amorphous mixed oxide of indium, gallium and zinc in the atomic proportions 1:3:2, O atom (bonded to 3 In and 1 Zn at 1.90 to 2.47 Å), quenched structure 6, no defects by r2SCAN meta-GGA (remark: such values missed their lab check; a learned potential made the glass) → ¹⁷O C_Q -2.26 MHz, η_Q 0.20
amorphous GaZnO_x (Ga/Zn = 5/1), O atom (neighbours Ga at 1.88 Å (which has 4 O), Ga at 1.94 Å (3 O), Ga at 1.94 Å (5 O), Zn at 2.47 Å (5 O); 2.66 Å from the defect) at interstitial H (charge -1; as H on metal; nearest metals Ga at 1.5 Å, Zn at 2.1 Å, Ga at 2.5 Å, Ga at 2.8 Å and Ga at 2.9 Å) by LAK on r2SCAN geometries (remark: such values missed their lab check; a learned potential made the glass; usually not the lowest form at this charge) → ¹⁷O C_Q 3.78 MHz, η_Q 0.25
amorphous mixed oxide of indium, gallium and zinc in the atomic proportions 1:1:2, O atom (bonded to 1 In, 1 Ga and 1 Zn; 3.56 Å from the defect) at two interstitial H from a split H2 (charge 0; as one H on metal and a hydroxyl; the metals nearest to either H are Zn at 1.6 Å, Zn at 2.5 Å, In at 2.6 Å, In at 2.6 Å and In at 2.8 Å) by HSE06 on r2SCAN geometries (remark: such values missed their lab check; a learned potential made the glass) → ¹⁷O C_Q 5.50 MHz
amorphous InZnO_x (In/Zn = 1/3), O atom (bonded to 1 In and 3 Zn; 3.37 Å from the defect) at an O vacancy (charge +2; the missing O was bonded to 2 In and 1 Zn; nearest metals In at 2.4 Å, In at 2.4 Å, Zn at 2.7 Å, Zn at 3.0 Å and Zn at 3.4 Å) by HSE06 on r2SCAN geometries (remark: such values missed their lab check; a learned potential made the glass) → ¹⁷O C_Q 3.44 MHz
amorphous InGaO_x (In/Ga = 1/2), O atom (bonded to 1 In and 2 Ga; 2.48 Å from the defect) at interstitial H (charge -1; as H on metal; nearest metals Ga at 1.6 Å, Ga at 1.8 Å, Ga at 2.9 Å, Ga at 3.1 Å and In at 3.2 Å) by HSE06 on r2SCAN geometries (remark: such values missed their lab check; a learned potential made the glass; usually not the lowest form at this charge; includes a lasting rearrangement of the glass) → ¹⁷O C_Q 5.21 MHz
amorphous GaZnO_x (Ga/Zn = 2/1), O atom (bonded to 1 Ga and 2 Zn at 1.83 to 1.95 Å), quenched structure 8, no defects by HSE06 on r2SCAN geometries (remark: such values missed their lab check; a learned potential made the glass) → ¹⁷O C_Q 5.35 MHz
amorphous InZnO_x (In/Zn = 5/1), O atom (bonded to 3 In; 3.24 Å from the defect) at interstitial H (charge -1; as a hydroxyl; nearest metals Zn at 2.4 Å, Zn at 2.4 Å, Zn at 2.5 Å, In at 2.5 Å and In at 3.1 Å) by HSE06 on r2SCAN geometries (remark: such values missed their lab check; a learned potential made the glass; metals trap two of the electrons, and in HSE06 such forms are almost never as stable as charge +1; includes a lasting rearrangement of the glass; the sign means little, as η is near 1) → ¹⁷O C_Q 4.20 MHz
amorphous Ga-Zn oxide (Ga:Zn = 1:2), O atom (bonded to 1 Ga and 3 Zn at 1.84 to 2.09 Å) (the higher in coupling of 2 such), defect-free, quenched sample 3 by r2SCAN meta-GGA (remark: such values missed their lab check; a learned potential made the glass) → ¹⁷O C_Q 3.08 MHz, η_Q 0.62
amorphous InZnO_x (In/Zn = 1/1), O atom (neighbours Zn at 1.91 Å (which has 4 O), Zn at 1.99 Å (4 O), In at 2.09 Å (5 O), Zn at 2.13 Å (6 O); 3.18 Å from the defect) at an O vacancy holding one H (charge +1; as H on metal; the missing O was bonded to 1 In and 3 Zn; nearest metals Zn at 2.0 Å, In at 2.2 Å, Zn at 2.3 Å, In at 3.0 Å and Zn at 3.1 Å) by r2SCAN meta-GGA (remark: such values missed their lab check; a learned potential made the glass; includes a lasting rearrangement of the glass; the sign means little, as η is near 1) → ¹⁷O C_Q 1.67 MHz, η_Q 0.89
amorphous In-Ga oxide (In:Ga = 1:1), O atom (bonded to 2 In and 2 Ga at 1.89 to 2.27 Å), defect-free, quenched sample 5 by r2SCAN meta-GGA (remark: such values missed their lab check; a learned potential made the glass) → ¹⁷O C_Q -3.17 MHz, η_Q 0.43
amorphous InGaZnO4 of low density (4.75 g/cm³), O atom (bonded to 2 In and 2 Zn; 3.89 Å from the defect) at an O vacancy (charge +2; the missing O was bonded to 2 Ga and 2 Zn; nearest metals Ga at 1.7 Å, Zn at 2.1 Å, Ga at 2.5 Å, Zn at 2.7 Å and Ga at 3.1 Å) by r2SCAN meta-GGA (remark: such values missed their lab check; a learned potential made the glass; includes a lasting rearrangement of the glass) → ¹⁷O C_Q -2.59 MHz, η_Q 0.58
amorphous In-Ga-Zn oxide (In:Ga:Zn = 2:1:1), O atom (bonded to 1 In and 2 Ga; 3.66 Å from the defect) at an O vacancy with one H 3.7 Å away (charge -1; as H on metal; the missing O was bonded to 1 In, 1 Ga and 1 Zn; the metals nearest to the vacant site are In at 2.2 Å, In at 2.6 Å, Ga at 3.3 Å, Zn at 3.6 Å and Ga at 3.8 Å) by r2SCAN meta-GGA (remark: such values missed their lab check; a learned potential made the glass; it may ionize in a larger cell; metals trap two of the electrons, and in HSE06 such forms are almost never as stable as charge +1; includes a lasting rearrangement of the glass) → ¹⁷O C_Q 5.46 MHz, η_Q 0.82
non-crystalline In2O3, O atom (bonded to 3 In; 2.53 Å from the defect) at an O vacancy (charge +2; the missing O was bonded to 4 In; nearest metals In at 2.5 Å, In at 2.5 Å, In at 2.5 Å, In at 2.7 Å and In at 3.5 Å) by HSE06 on r2SCAN geometries (remark: such values missed their lab check; a learned potential made the glass) → ¹⁷O C_Q 5.25 MHz
amorphous InZnO_x (In/Zn = 1/5), O atom (bonded to 3 In and 1 Zn; 3.54 Å from the defect) at interstitial H (charge +1; as a hydroxyl; nearest metals Zn at 2.4 Å, Zn at 2.5 Å, Zn at 2.5 Å, Zn at 2.6 Å and In at 2.7 Å) by LAK on r2SCAN geometries (remark: such values missed their lab check; a learned potential made the glass) → ¹⁷O C_Q 2.48 MHz
amorphous InGaO_x (In/Ga = 3/1), O atom (neighbours In at 2.11 Å (which has 6 O), In at 2.11 Å (6 O), In at 2.18 Å (6 O), In at 2.50 Å (5 O); 2.36 Å from the defect) at interstitial H (charge -1; as H on metal; nearest metals In at 1.8 Å, In at 2.3 Å, Ga at 2.4 Å, Ga at 2.6 Å and Ga at 2.9 Å) by LAK on r2SCAN geometries (remark: such values missed their lab check; a learned potential made the glass; it may ionize in a larger cell; usually not the lowest form at this charge) → ¹⁷O C_Q 3.37 MHz, η_Q 0.87
amorphous Ga-Zn oxide (Ga:Zn = 1:5), O atom (bonded to 1 Ga and 3 Zn; 2.88 Å from the defect) at interstitial H (charge -1; as H on metal; nearest metals Zn at 1.8 Å, Zn at 1.8 Å, Zn at 2.6 Å, Zn at 2.8 Å and Zn at 2.8 Å) by HSE06 on r2SCAN geometries (remark: such values missed their lab check; a learned potential made the glass; usually not the lowest form at this charge) → ¹⁷O C_Q 1.16 MHz
amorphous In-Ga oxide (In:Ga = 1:5), O atom (neighbours Ga at 1.84 Å (which has 4 O), Ga at 1.89 Å (4 O), Ga at 1.95 Å (5 O); 2.71 Å from the defect) at an O vacancy (charge 0; the missing O was bonded to 3 Ga; nearest metals Ga at 1.5 Å, Ga at 1.8 Å, Ga at 2.4 Å, Ga at 2.9 Å and In at 3.6 Å) by HSE06 on r2SCAN geometries (remark: such values missed their lab check; a learned potential made the glass) → ¹⁷O C_Q 6.47 MHz, η_Q 0.37
non-crystalline Ga2O3, O atom (bonded to 4 Ga at 1.89 to 2.30 Å), quenched structure 7, no defects by HSE06 on r2SCAN geometries (remark: such values missed their lab check; a learned potential made the glass) → ¹⁷O C_Q 2.99 MHz
amorphous Ga-Zn oxide (Ga:Zn = 1:1), O atom (bonded to 1 Ga and 2 Zn; 3.78 Å from the defect) at an O vacancy (charge +2; the missing O was bonded to 3 Ga; nearest metals Ga at 1.8 Å, Ga at 2.2 Å, Ga at 2.5 Å, Zn at 2.9 Å and Zn at 3.8 Å) by HSE06 on r2SCAN geometries (remark: such values missed their lab check; a learned potential made the glass; includes a lasting rearrangement of the glass) → ¹⁷O C_Q 6.03 MHz
amorphous In-Ga oxide (In:Ga = 2:1), O atom (bonded to 2 In and 1 Ga; 3.16 Å from the defect) at an O vacancy holding two H (charge +2; as one H on metal and a hydroxyl; the missing O was bonded to 2 In and 2 Ga; nearest metals Ga at 1.9 Å, In at 2.2 Å, In at 2.3 Å, Ga at 3.3 Å and Ga at 3.5 Å) by r2SCAN meta-GGA (remark: such values missed their lab check; a learned potential made the glass) → ¹⁷O C_Q 3.38 MHz, η_Q 0.71
amorphous InZnO_x (In/Zn = 2/1), O atom (bonded to 4 In; to 3 In without the defect; 3.56 Å from the defect) at interstitial H (charge +1; as a hydroxyl; nearest metals In at 2.6 Å, In at 2.7 Å, In at 2.8 Å, In at 2.9 Å and In at 3.0 Å) by r2SCAN meta-GGA (remark: such values missed their lab check; a learned potential made the glass) → ¹⁷O C_Q 3.37 MHz, η_Q 0.49
amorphous In-Ga-Zn oxide (In:Ga:Zn = 3:2:1), O atom (bonded to 1 In and 2 Ga; 3.03 Å from the defect) at an O vacancy holding two H (charge 0; as two H on metals; the missing O was bonded to 2 In, 1 Ga and 1 Zn; nearest metals Zn at 1.7 Å, Ga at 2.0 Å, In at 2.8 Å, In at 2.8 Å and In at 3.2 Å) by LAK on r2SCAN geometries (remark: such values missed their lab check; a learned potential made the glass; includes a lasting rearrangement of the glass) → ¹⁷O C_Q 5.89 MHz
amorphous In-Ga-Zn oxide (In:Ga:Zn = 5:1:6), O atom (bonded to 4 Zn; 3.08 Å from the defect) at an O vacancy holding two H (charge +2; as one H on metal and a hydroxyl; the missing O was bonded to 1 In and 2 Zn; nearest metals Zn at 1.9 Å, Zn at 2.0 Å, In at 2.2 Å, Zn at 2.7 Å and Zn at 3.1 Å) by HSE06 on r2SCAN geometries (remark: such values missed their lab check; a learned potential made the glass) → ¹⁷O C_Q -2.11 MHz
amorphous mixed oxide of indium, gallium and zinc in the atomic proportions 1:4:1, O atom (bonded to 3 Ga; 3.72 Å from the defect) at interstitial H (charge +1; as a hydroxyl; nearest metals Zn at 2.5 Å, Ga at 2.5 Å, Ga at 2.6 Å, Zn at 2.6 Å and Ga at 2.7 Å) by HSE06 on r2SCAN geometries (remark: such values missed their lab check; a learned potential made the glass) → ¹⁷O C_Q 5.45 MHz
amorphous mixed oxide of indium, gallium and zinc in the atomic proportions 4:1:1, O atom (bonded to 4 In; 2.68 Å from the defect) at interstitial H (charge -1; as H on metal; nearest metals In at 1.9 Å, In at 2.0 Å, In at 2.7 Å, In at 2.9 Å and In at 3.5 Å) by HSE06 on r2SCAN geometries (remark: such values missed their lab check; a learned potential made the glass; usually not the lowest form at this charge) → ¹⁷O C_Q -2.92 MHz
amorphous mixed oxide of indium, gallium and zinc in the atomic proportions 1:3:6, O atom (bonded to 1 In and 2 Zn at 1.90 to 2.11 Å), quenched structure 8, no defects by r2SCAN meta-GGA (remark: such values missed their lab check; a learned potential made the glass) → ¹⁷O C_Q 5.17 MHz, η_Q 0.47
amorphous mixed oxide of indium, gallium and zinc in the atomic proportions 10:1:1, O atom (bonded to 3 In and 1 Zn; 3.80 Å from the defect) at interstitial H (charge -1; as a hydroxyl; nearest metals In at 2.7 Å, In at 2.8 Å, Zn at 2.9 Å, In at 3.2 Å and In at 3.3 Å) by r2SCAN meta-GGA (remark: such values missed their lab check; a learned potential made the glass; it may ionize in a larger cell; metals trap two of the electrons, and in HSE06 such forms are almost never as stable as charge +1; the sign means little, as η is near 1) → ¹⁷O C_Q 1.68 MHz, η_Q 0.96
amorphous In-Ga-Zn oxide (In:Ga:Zn = 2:1:3), O atom (bonded to 1 In, 1 Ga and 2 Zn; 3.13 Å from the defect) at an O vacancy holding two H (charge +2; as one H on metal and a hydroxyl; the missing O was bonded to 3 In and 1 Zn; nearest metals In at 2.0 Å, Zn at 2.3 Å, In at 2.4 Å, In at 2.8 Å and Zn at 2.8 Å) by HSE06 on r2SCAN geometries (remark: such values missed their lab check; a learned potential made the glass) → ¹⁷O C_Q 2.67 MHz
amorphous mixed oxide of indium, gallium and zinc in the atomic proportions 3:1:2, O atom (bonded to 2 In and 1 Ga; 3.79 Å from the defect) at interstitial H (charge -1; as a hydroxyl; nearest metals Zn at 2.4 Å, Zn at 2.5 Å, Ga at 2.9 Å, Ga at 3.2 Å and In at 3.3 Å) by HSE06 on r2SCAN geometries (remark: such values missed their lab check; a learned potential made the glass; it may ionize in a larger cell; metals trap two of the electrons, and in HSE06 such forms are almost never as stable as charge +1; includes a lasting rearrangement of the glass) → ¹⁷O C_Q 3.69 MHz
amorphous In-Ga-Zn oxide (In:Ga:Zn = 1:2:1), O atom (bonded to 2 Ga and 1 Zn; 3.09 Å from the defect) at interstitial H (charge -1; as H on metal; nearest metals Zn at 1.6 Å, Ga at 1.9 Å, Ga at 3.0 Å, Ga at 3.1 Å and Ga at 3.2 Å) by r2SCAN meta-GGA (remark: such values missed their lab check; a learned potential made the glass; usually not the lowest form at this charge; the sign means little, as η is near 1) → ¹⁷O C_Q 5.06 MHz, η_Q 0.96
amorphous mixed oxide of indium, gallium and zinc in the atomic proportions 5:1:3, O atom (bonded to 1 In, 1 Ga and 1 Zn; 2.69 Å from the defect) at an O vacancy (charge +2; the missing O was bonded to 1 In, 1 Ga and 1 Zn; nearest metals Ga at 1.8 Å, Zn at 2.1 Å, In at 2.4 Å, Zn at 3.3 Å and In at 3.4 Å) by LAK on r2SCAN geometries (remark: such values missed their lab check; a learned potential made the glass; the sign means little, as η is near 1) → ¹⁷O C_Q -2.56 MHz
amorphous mixed oxide of indium, gallium and zinc in the atomic proportions 4:2:3, O atom (bonded to 1 In, 1 Ga and 2 Zn; 3.27 Å from the defect) at an O vacancy (charge +2; the missing O was bonded to 1 In, 1 Ga and 1 Zn; nearest metals In at 2.3 Å, Zn at 2.7 Å, Zn at 2.7 Å, Ga at 3.2 Å and Ga at 3.4 Å) by LAK on r2SCAN geometries (remark: such values missed their lab check; a learned potential made the glass; includes a lasting rearrangement of the glass) → ¹⁷O C_Q 1.45 MHz